Calculated properties

* WTaRu6 (P-6m2): HSEsol volume 14 Å³/atom
* La2TaNbSe8 (C2): BEEF-vdW volume 28 Å³/atom
* Au1 In1 Sn2 (No. 139), in the unit cell of AuAg2In: r2SCAN (remark: doubtful) mean Fermi velocity 14.87 10⁵ m/s
* TiVC (I41md): r2SCAN density of states within about 0.4 eV of the Fermi level 0.658 states/eV per atom
* Ge1 Ru2 Zr1 (No. 123): r2SCAN lowest optical phonon at the zone centre (negative if imaginary) 101.8 cm⁻¹, mean linear thermal expansion coefficient at 300 K 7.955 10⁻⁶/K, mean Grüneisen parameter at 300 K 2.042
* Al1 Ba1 Cu2 (No. 166): vdW-DF2 (remark: without LO-TO splitting) highest zone-center phonon 276 cm-1
* C54 titanium disilicide (No. 70): AM05 density of states within about 0.2 eV of the Fermi level 0.366 states/eV per atom
* OsBi2 (Pnnm): SevenNet-l3i5 (machine-learned potential) (remark: without LO-TO splitting) highest zone-center phonon 174 cm-1
* Ba1 Li2 O4 Sn1 (No. 121): rigid-ion Morse (force field) volume 14 Å³/atom
* Ga1 Os1 (No. 221), in the unit cell of FeGa: r2SCAN+SOC computed band gap 0.0 eV
* Si2 Ti1 W2 Zr1 (No. 107): PBEsol density of states within about 0.2 eV of the Fermi level 0.519 states/eV per atom, elastic constant C11 199.8 GPa, elastic constant C12 214.3 GPa, elastic constant C13 126.4 GPa, elastic constant C33 351.4 GPa, elastic constant C44 69.78 GPa
* Au1 F5 Sr1 (No. 2): SevenNet-0 (machine-learned potential) (remark: without LO-TO splitting) highest zone-center phonon 549 cm-1
* As2 Bi2 S1 Te5 (No. 160), in the unit cell of Bi2Sb2STe5: LDA computed band gap 0.2 eV
* Mg2 S1 Se1 (No. 141), at 2 gigapascals: SevenNet-l3i5 (machine-learned potential) lowest optical phonon at the zone centre (negative if imaginary) 81.76 cm⁻¹
* LiBGeO4 (I-4), on the lattice of LiBSiO4: G0W0+BSE binding energy of the lowest direct exciton 0.952 eV, energy of the lowest bright exciton 8.125 eV, refractive index at 589 nm with excitons 1.680 [experiment: unstrained LiBGeO4 (I-4): refractive index 1.6914 (at 589 nm, greatest principal value)]
* Pt2SnPdSe8 (P-1): r2SCAN+D3(BJ) formation energy -0.4 eV/atom
* Ba4 C2 Cu1 Na1 O10 (No. 121), at 3 gigapascals: r2SCAN volume 14 Å³/atom
* SrHfSi2O7 (Cmcm): r2SCAN+D3(BJ) electron effective mass 0.46 m_e
* CsNaS (P-6m2): RPA@r2SCAN formation energy -1.3 eV/atom
* NbW (Cmmm), at 10 GPa: r2SCAN longest distance from Nb to its first shell of neighbours 2.760 Å, change in volume -3.735 %
* Li1 Rb1 Se1 (No. 129): PBEsol density 3.679 g/cm³, mean distance to the nearest neighbour 2.899 Å, lattice constant a 4.562 Å, lattice constant c 7.435 Å, mean distance from the Rb site to its 9 nearest neighbours 3.432 Å
* Ba6 S1 Se1 Te4 (No. 12): HSE06 computed band gap 2.4 eV
* Al1 Ga1 N2 (No. 31): MS-B86bl volume 11 Å³/atom
* Sr2MgPbTe4 (P2/m): PET-OMAD-S (machine-learned potential) volume 33 Å³/atom